First-principles data

At the DFT (r2SCAN) level, the (100) surface of MgCr2O4 (Fd-3m) shows a specific surface energy of 1.6 J m⁻².

According to DFT (r2SCAN), the ordered Hg0.25Zn0.75Te (210) surface (Pmn2_1, No. 31) has a specific surface energy of 0.2 J m⁻².

According to DFT (r2SCAN), the (111) surface of BaB6 (barium hexaboride) (Pm-3m, No. 221) has a specific surface energy of 1.9 J m⁻².

According to DFT (r2SCAN), the BaLi4Pd2 (701) surface (P4_2/mnm, No. 136) has a specific surface energy of 0.7 J m⁻².

According to DFT (r2SCAN), the Al4As4CdSe (11-23) surface (R3m, No. 160) (remark: may be polar) has a specific surface energy of 0.8 J m⁻².

According to DFT (r2SCAN), the (312) surface of Ta2Be (I4/mcm) has a specific surface energy of 3.0 J m⁻².

At the DFT (r2SCAN) level, the (110) surface of Ag2ZnSiS4 (I-4) shows a specific surface energy of 0.6 J m⁻².

At the DFT (r2SCAN) level, the (001) surface of Cu2CdSnSeS3 (Cm) (remark: may be polar) shows a specific surface energy of 0.9 J m⁻².

According to DFT (r2SCAN), the Ba2NbO6Tl (111) surface (C2/m, No. 12) has a specific surface energy of 1.0 J m⁻².

According to DFT (r2SCAN), the CoSnZr (20-21) surface (P-62m, No. 189) has a specific surface energy of 1.6 J m⁻².

At the r2SCAN+rVV10 level, the Ag2HgSe4Sn (230) surface (Pmn2_1, No. 31) shows a specific surface energy of 0.3 J m⁻².

At the DFT (r2SCAN) level, the CCaRh3 (111) surface (Pm-3m, No. 221) shows a specific surface energy of 1.7 J m⁻².

According to r2SCAN+rVV10, the (10-14) surface of calcite-type AlBO3 (R-3c) has a specific surface energy of 1.3 J m⁻².

At the DFT (r2SCAN) level, the AlCr3Mn2S8 (01-12) surface (R-3m, No. 166) (remark: may be polar) shows a specific surface energy of 0.9 J m⁻².

According to r2SCAN+rVV10, the Se2TeTl (1-11) surface (P-1, No. 2) has a specific surface energy of 0.3 J m⁻².

At the r2SCAN+rVV10 level, the Ag2GeIn2S6 (11-1) surface (Cc, No. 9) shows a specific surface energy of 0.5 J m⁻².

According to DFT (r2SCAN), the CGaMo2 MAX phase (20-21) surface (P6_3/mmc, No. 194) has a specific surface energy of 1.9 J m⁻².

According to DFT (r2SCAN), the AlCY3 (210) surface (Pm-3m, No. 221) has a specific surface energy of 1.5 J m⁻².

According to DFT (r2SCAN), the (001) surface of GdAuTe2 (C2/m) has a specific surface energy of 0.2 J m⁻².

According to DFT (r2SCAN), the (010) surface of Ca4RhIn (P-1) has a specific surface energy of 0.7 J m⁻².

According to DFT (r2SCAN), the AlBiCdTe (11-20) surface (R3m, No. 160) has a specific surface energy of 0.3 J m⁻².

At the DFT (r2SCAN) level, the (0001) surface of Sr3CrS5 (P63/mcm) (remark: perhaps lowered by a distortion) shows a specific surface energy of 0.6 J m⁻².

According to DFT (r2SCAN), the Cd2O4Zr (11-1) surface (C2/m, No. 12) has a specific surface energy of 0.8 J m⁻².

At the DFT (r2SCAN) level, the BaGaPd (110) surface (P2_13, No. 198) shows a specific surface energy of 0.7 J m⁻².

According to DFT (r2SCAN), the KSr6 (21-30) surface (R-3, No. 148) (remark: perhaps lowered by a distortion) has a specific surface energy of 0.3 J m⁻².

According to DFT (r2SCAN), the ClIn5S5 (001) surface (P2_1/m, No. 11) has a specific surface energy of 0.3 J m⁻².

At the DFT (r2SCAN) level, the N5Y4Zr (101) surface (C2/m, No. 12) shows a specific surface energy of 1.2 J m⁻².

According to r2SCAN+rVV10, the zinc blende Ge0.5Si0.5 (111) surface (remark: may be polar) has a specific surface energy of 1.7 J m⁻².

At the DFT (r2SCAN) level, the (111) surface of SnSe2 (Fdd2) shows a specific surface energy of 0.1 J m⁻².

At the r2SCAN+rVV10 level, the (010) surface of Sr2SnO4 (strontium orthostannate) (Cmce, No. 64) shows a specific surface energy of 1.0 J m⁻².

At the DFT (r2SCAN) level, the BaCaSn (001) surface (Pnma, No. 62) shows a specific surface energy of 0.6 J m⁻².

At the DFT (r2SCAN) level, the (001) surface of HgSnGeAsP (Pm) shows a specific surface energy of 0.5 J m⁻².